Q: What does DFT (PBEsol) give for MgCdTeSe (P4/mmm) (3 + 3 superlattice)?
A: The volume per atom is 24.1 Å³/atom.

Task: estimate the DFT (PBEsol) result for LiSmTe2 (R-3m).
Answer: mass density 5.997 g/cm^3, mean NN distance 3.034 Å, lattice constant a 4.402 Å, lattice constant c 20.42 Å and average distance between Te and its 6 nearest neighbours 3.060 Å

Q: What does DFT-LDA give for BBi$_{2}$In$_{2}$P (No. 119)?
A: The DOS near E$_{F}$ (about ±0.4 eV) is 0.252 states/eV per atom.

Q: What does MACE-MPA-0 (machine-learned potential) give for SrCoPdGa (Pmm2) (1 + 1 superlattice)?
A: The Debye temperature derived from elastic moduli is 214.3 K.

Q: What does r2SCAN meta-GGA give for Al$_{3}$Pt$_{3}$Ti$_{2}$ (No. 166) (superlattice period 2 + 2)?
A: The volume per atom is 15.2 Å³/atom.

Task: estimate the HSE06 hybrid DFT result for AgAl$_{2}$BrS$_{3}$ (No. 8) (remark: doubtful).
Answer: direction-averaged hole mass m$_{h}$ (harmonic mean) 1.436 m_0

Task: estimate the HSE06 hybrid DFT result for LiMg$_{2}$Y (No. 123) (superlattice period 4 + 4).
Answer: computed VBM–CBM gap 0.00 eV

Q: What does SevenNet-0 (machine-learned potential) give for Ca$_{2}$N$_{3}$P (No. 36)?
A: The volume per atom is 14.0 Å³/atom.